According to transition-state theory on rev-vdW-DF2//r2SCAN+rVV10, the reaction [C4H9O3P]H* + Mo(NtBu)2(NMe2)2 → [C4H9O3P]Mo(NtBu)2(NMe2)* + HNMe2 (Mo(NtBu)2(NMe2)2 = bis(tert-butylimido)bis(dimethylamido)molybdenum) at a full inhibitor layer of butylphosphonic acid (bound by BuPO3H2 + OH* → PC4H10O3* + H2O; 5.4 per nm²), less one molecule per cell, on amorphous Al2O3 with 7.2×10¹⁴ OH/cm² (surface cell area 1.11 nm², p = 10 Pa) (remark: not checked against measurements; a chelated product may be lower; an upper limit; crowded by its periodic images; one patch of a glass that a learned potential made; the reference layer relaxed to a lower form; the slab has a lower form; with estimated vibrations) has a log10 of the net rate per site in s⁻¹, ignoring competing reactions (150 °C) of 4.2, a log10 of the net rate per site in s⁻¹, ignoring competing reactions (250 °C) of 4.1 and a log10 of the net rate per site in s⁻¹, ignoring competing reactions (350 °C) of 4.0.
According to transition-state theory on ωB97M-V//r2SCAN+rVV10, the reaction [CH3O3S]* + Ru(EtCp)2 → EtCp* + [CH3O3S]Ru(EtCp) (Ru(EtCp)2 = bis(ethylcyclopentadienyl)ruthenium) at a full inhibitor layer of methanesulfonic acid (bound by MeSO3H + OH* → CH3SO3* + H2O; 0.7 per nm²) on SiOCH model surface of methylated a-SiO2 (2.8 Si-CH3/nm², 1.4 OH/nm²) (surface cell area 1.45 nm², p = 10 Pa) (remark: not checked against measurements; a higher saddle may lie on the way; from a constrained structure, not a true saddle; one patch of a glass that a learned potential made; the slab may have a lower form; with estimated vibrations) has a log10 of the net rate per site in s⁻¹, ignoring competing reactions (150 °C) of -41.7, a log10 of the net rate per site in s⁻¹, ignoring competing reactions (250 °C) of -33.9 and a log10 of the net rate per site in s⁻¹, ignoring competing reactions (350 °C) of -28.7.
According to transition-state theory on rev-vdW-DF2//r2SCAN+rVV10, the reaction Ru(dmbd)(CO)3 → Ru(CO)3* + dmbd* (Ru(dmbd)(CO)3 = tricarbonyl(2,3-dimethylbutadiene)ruthenium) at a full inhibitor layer of ethanol (bound by EtOH → C2H5O* + ½ H2; 4.7 per nm²), less one molecule per cell, on bare Cu(111) (1.48 nm² cell, gas at 10 Pa) (remark: not checked against measurements; a by-product's leaving isn't counted; from a constrained structure, not a true saddle; the inhibitors move aside, over an unknown barrier; the product can fall back, so it assumes a further step that takes 1 s; with estimated vibrations) has a log10 of the net rate per site in s⁻¹, ignoring competing reactions (150 °C) of -8.8, a log10 of the net rate per site in s⁻¹, ignoring competing reactions (250 °C) of -9.9 and a log10 of the net rate per site in s⁻¹, ignoring competing reactions (350 °C) of -10.6.
At the transition-state theory on HSE06-D3(BJ)//r2SCAN+rVV10 level, the reaction [C5H9O2]* + HfCp(NMe2)3 → NMe2* + [C5H9O2]Hf(C5H5)(NMe2)2 (HfCp(NMe2)3 = (cyclopentadienyl)tris(dimethylamido)hafnium) at a full inhibitor layer of pivalic acid (bound by tBuCOOH + NH2* → C5H9O2* + NH3; 3.4 per nm²), less one molecule per cell, on NH2/NH-terminated amorphous Si3N4 (4.3 NH2/nm², 4.3 NH/nm²) (surface cell area 1.16 nm², p = 10 Pa) (remark: not checked against measurements; from a constrained structure, not a true saddle; its edge-sharing tetrahedra may be unusually reactive; one patch of a glass that a learned potential made; the final products' energy is unknown; the slab has a lower form; with estimated vibrations) shows a log10 of the net rate per site in s⁻¹, ignoring competing reactions (150 °C) of -50.5, a log10 of the net rate per site in s⁻¹, ignoring competing reactions (250 °C) of -41.7 and a log10 of the net rate per site in s⁻¹, ignoring competing reactions (350 °C) of -35.7.